Calculated properties

Formula  Symmetry  Case  Method  Surface energy [J/m²]
hexagonal Ru₆HfP₄  #187  (20-21) facet  r2SCAN meta-GGA  2.02
tetragonal MnZnCu₂Te₄  #121  (111) facet  r2SCAN meta-GGA  0.33
cubic CoVSb  #216  (110) facet  r2SCAN meta-GGA  1.24
tetragonal Co₄GdB₄  #137  (211) facet  r2SCAN meta-GGA  2.34
orthorhombic PdZr₃C  #63  (130) facet  r2SCAN meta-GGA  1.79
orthorhombic AlHf₂Ge₃  #38  (115) facet  r2SCAN meta-GGA  1.57
rhombohedral Nb₃O  #167  (20-25) facet  r2SCAN meta-GGA  2.09
monoclinic CuSi₂P₃  #9  (13-3) facet  r²SCAN+rVV10  1.13
monoclinic Cr₂Rb₂O₇  #15  (001) facet, non-spin-polarized  r2SCAN meta-GGA  0.22
Fe3Ir  P4/mmm  (101) surface  r2SCAN meta-GGA  2.70
HfZn3  P63/mmc  (0001) surface  r²SCAN+rVV10  1.82
orthorhombic In₂O₃  #60  (211) facet  r2SCAN meta-GGA  1.41